DFT results

[GGA-PBE] InTe (space group Fm-3m), (001) slab, 15.7 Å thick: WF = 4.5 eV
[GGA-PBEsol] Ta2TiC3 (space group P-3m1), (10-10) surface, 10.8 Å film: WF = 4.4 eV